DFT results

Formula	Space group	Case	Method	Remark	Result
elementary step CH2CO* + * → CH2* + CO* on Mo(110)	-	-	harmonic transition-state theory on RPBE//rev-vdW-DF2	-	log₁₀ of the forward rate constant kf (s⁻¹) at 200 °C 6.7; log₁₀ of the forward rate constant kf (s⁻¹) at 300 °C 7.9; log₁₀ of the forward rate constant kf (s⁻¹) at 400 °C 8.7; log10 of the reverse rate constant in s⁻¹ at 300 °C, per site at unit coverages 4.0; log10 of the reactive uptake coefficient per gas-surface collision at T = 300 °C 0.0
gaseous MoF2Cl⁺	-	triplet, cation of: chlorodifluoromolybdenum	ωB97X-D3(BJ)	-	ZPE correction 0.155 eV
substitutional fluorine impurity (F_O) in an amorphous oxide of In and Zn in the atomic ratio 1:3	-	O site with d(O–Zn) = 2.02 Å and d(O–In) = 2.11, 2.11, 2.45 Å in the defect-free cell	HISS	a learned potential made the glass; not checked against measurements; one site in one model	energy change on filling the oxygen vacancy from ½F2 (charge 0 before and +1 after, Fermi level at the conduction band edge, negative if favourable) -4.87 eV; energy change on filling the oxygen vacancy from ½F2 (charge +2 before and +1 after, Fermi level at the conduction band edge, negative if favourable) -4.43 eV
diamond cubic Si	Fd-3m	interstitial vanadium (V, which isn't a vacancy), charge 0, spin 5/2, about Td symmetry, nucleus: Si with 4 Si at 2.35 to 2.36 Å, 5.95 Å from the atom with the most spin, mean of 12 alike	DD-PBE0 on HSE06 geometries	the ground state is unsure	spin density integrated over the atom's Voronoi cell 0.015 electrons
Mo((CH3)3CN)(NH3) adsorbed on Mo/N-terminated β-Mo2N(001)	-	-	optB88-vdW//rev-vdW-DF2	the same calculation in rev-vdW-DF2 missed its lab check	formation energy taking Mo(s), CH4(g), NH3(g) and H2(g) as the reference states 1.65 eV
amorphous phase of In-Ga-Zn-O with 2:2:1 cation stoichiometry	-	In atom (bonded to 5 O and 1 H; to 5 O without the defect; 2.03 Å from the defect) at interstitial H (charge -1; as H on metal; nearest metals In at 1.9 Å, In at 2.0 Å, In at 2.8 Å, In at 3.1 Å and In at 3.4 Å)	HSE06 on r²SCAN geometries	such values missed their lab check, which had only other elements; a learned potential made the glass; usually not the lowest form at this charge	¹¹⁵In quadrupolar coupling constant C_Q -171 MHz
reaction Ru(C6H6)* → Ru* + C6H6* on Al-terminated RuAl(100)	-	-	rev-vdW-DF2	this method puts whole depositions too far uphill	energy change of the surface reaction, each species adsorbed on its own 1.19 eV
beta-Ga2O3	C2/m	interstitial O, in its lowest form at each charge	HSE06	the supercell may bias an open shell's anisotropy; not checked against measurements	shift of the defect formation energy on -1.5% hydrostatic volume change, q = +1, Fermi level pinned at the valence band maximum 162 meV; shift of the defect formation energy on +1.5% hydrostatic volume change, q = +1, Fermi level pinned at the valence band maximum -158 meV; ΔE_form (-2% biaxial strain, (001) plane, q = +1, EF at VBM) 309 meV; ΔE_form (+2% biaxial strain, (001) plane, q = +1, EF at VBM) -167 meV; formation energy change ΔE_form at the VBM for defect charge +1 (uniaxial stress ∥ [100], -1% strain) 20 meV; formation energy change ΔE_form at the VBM for defect charge +1 (uniaxial stress ∥ [100], +1% strain) -18 meV